the reaction MoF6* + AlH2* → MoF5* + AlH2F* on Mo(110) / RPBE//rev-vdW-DF2 (remark: an adsorbed state has a lower form, perhaps behind a barrier; a lower path, on which other bonds change too, may exist; only an estimate, as no saddle converged) / activation barrier from the separately adsorbed reactants 0.06 eV
the reaction cyclo[C(C(C)(CH2))CH(O)CHC(C)CHCH]* + O* → cyclo[C(C(C)(CH2))CH(O)CC(C)CHCH]* + OH* on Ru(0001) / r2SCAN+rVV10//rev-vdW-DF2 (remark: the same calculation in rev-vdW-DF2 missed its lab check) / activation barrier from the separately adsorbed reactants 2.31 eV